First-principles data

Compound; Symmetry; Method; net magnetic moment μ [μB per atom]
orthorhombic Re₂O₇ (rhenium(VII) oxide); No. 19; r2SCAN; 0.00
trigonal AgPH₂; No. 152; r2SCAN; 0.00